{"formula": "amorphous SiO2 surface with an OH density of 4.1 nm⁻²", "case": "MoO2Cl2 adsorbed on a full inhibitor layer of pyridine (bound by pyridine → pyridine*; 2.1 per nm²), 1.45 nm² periodic slab, gas held at 10 Pa", "xc": "transition-state theory on ωB97M-V//r²SCAN+rVV10", "remark": "not checked against measurements; one patch of a glass that a learned potential made; the slab has a lower form; with estimated vibrations", "log10 of the equilibrium fractional coverage by the intact molecule, ignoring reactions (400 °C)": -5.6}